Simulation summary

Ac4AsS3 (C2/m, #12) / r²SCAN / calculated density: 7.56 g/cm3 / energy above the lowest-energy combination of other phases: -1 meV atom⁻¹ / crystal binding energy relative to isolated atoms: 5.42 eV per atom / electronic DOS g(E_F): 0.42 per eV per atom
Dy2Sn2O7 (Fd-3m) / r²SCAN / calculated density: 8.00 g/cm3 / energy above the lowest-energy combination of other phases: -71 meV atom⁻¹
AlRh4Mg3 (Im-3m, #229) / r²SCAN / calculated density: 7.46 g/cm3 / energy above the lowest-energy combination of other phases: 6 meV atom⁻¹ / crystal binding energy relative to isolated atoms: 4.49 eV per atom / electronic DOS g(E_F): 0.37 per eV per atom
Zr4Hf3SiO16 (P-42m, #111) / HSE / calculated density: 7.57 g/cm3 / energy above the lowest-energy combination of other phases: 53 meV atom⁻¹
half-Heusler BiPdSc / r²SCAN / calculated density: 8.84 g/cm3 / energy above the lowest-energy combination of other phases: -143 meV atom⁻¹ / crystal binding energy relative to isolated atoms: 4.38 eV per atom
VMn2O6 (P4_2/mnm, #136) / r2SCAN+U / calculated density: 4.99 g/cm3 / energy above the lowest-energy combination of other phases: 16 meV atom⁻¹
KBaInWO6 (F-43m) / r²SCAN / calculated density: 6.95 g/cm3 / energy above the lowest-energy combination of other phases: 2 meV atom⁻¹ / crystal binding energy relative to isolated atoms: 5.49 eV per atom
lead selenite (R3m, #160) / r2SCAN+rVV10 / calculated density: 6.77 g/cm3 / energy above the lowest-energy combination of other phases: 44 meV atom⁻¹ / crystal binding energy relative to isolated atoms: 3.99 eV per atom [experiment: PbSeO3 (molybdomenite, P21/m): density = 7.07 g/cm³ (synthetic)]
Cu3Ag3P2S8 (P1, #1) / r²SCAN / calculated density: 4.50 g/cm3 / energy above the lowest-energy combination of other phases: 6 meV atom⁻¹ / crystal binding energy relative to isolated atoms: 3.48 eV per atom
BiAu2Sr4As (P4/mmm, #123) / r2SCAN+rVV10 / calculated density: 7.38 g/cm3 / energy above the lowest-energy combination of other phases: 44 meV atom⁻¹ / crystal binding energy relative to isolated atoms: 3.64 eV per atom
W4B3 (Imm2, #44) / GGA-PBEsol / calculated density: 16.08 g/cm3 / energy above the lowest-energy combination of other phases: 21 meV atom⁻¹ / electronic DOS g(E_F): 0.31 per eV per atom
BeB2S4 (P4_2/m, #84) / r²SCAN / calculated density: 1.57 g/cm3 / energy above the lowest-energy combination of other phases: 142 meV atom⁻¹ / crystal binding energy relative to isolated atoms: 4.56 eV per atom